crystal & symmetry & method & density of states N(E) averaged over approximately E_F ± 0.2 eV [states/eV per atom] \\
\hline
Ag6ZnGa & P-6m2, No. 187 & SOGGA11 & 0.342 \\